First-principles data

ωB97X-D3(BJ) run on gaseous RhF5⁺, quartet, cation of: rhodium pentafluoride finished: shortest Rh–F bond length (central atom to ligand) = 1.757 Å, maximum Rh–F distance (central atom to ligand) = 1.785 Å, θ_min(F–Rh–F) = 89 °, widest F–Rh–F angle = 164 °